{"compound": "PrV2O6(IO3)", "space_group": "Pbcm", "system": "at 600 K", "method": "r2SCAN", "median speed (heat carriers along the worst direction) [km/s]": 1.8, "median lifetime (heat carriers along the worst direction) [ps]": 3.6}